DFT results

ordered Ga0.5Al0.5P (P3m1), +0.5% uniaxial strain along [0001] | GFN1-xTB (tight binding) | elastic strain energy: 0.226 meV atom⁻¹ | axial stress under uniaxial loading (tensile positive): 0.655 GPa